Computed values

Calculations on Hf₃Se (hafnium selenide) in Cmcm with r2SCAN meta-GGA yield a formation energy of -0.64 eV per atom.
With r2SCAN+U, we obtain for Cr₃Rh₂O₁₂ (chromium rhodium oxide) in Pbcn a formation energy of -1.43 eV per atom.
Calculations on Cd₂TaNbO₆ (cadmium tantalum niobium oxide) in P3 with HSE06 hybrid DFT yield a formation energy of -2.22 eV per atom.
Calculations on Sr₅In₂Se₆ (strontium indium selenide) in R3̄m with r2SCAN meta-GGA yield a formation energy of -1.91 eV per atom.
With r2SCAN meta-GGA, we obtain for Mo3O4 in P63/m a formation energy of -1.53 eV per atom.
Calculations on GeSe₂ (germanium diselenide) in Ibam with HSE06+D3 yield a formation energy of -0.25 eV per atom. Measurements on GeSe2 (phase not stated) find a formation enthalpy of -93.2 kJ/mol (single crystal, 298.15 K, mean of two discrepant calorimetric methods, uncertainty 12 kJ/mol, fluorine combustion).
Calculations on Ba₄Bi₂O (barium bismuth oxide) in I4mm with r2SCAN+rVV10 yield a formation energy of -1.73 eV per atom.
Calculations on Li₂MgSe₂ (lithium magnesium selenide) in P4₂/nmc with r2SCAN+rVV10 yield a formation energy of -1.38 eV per atom.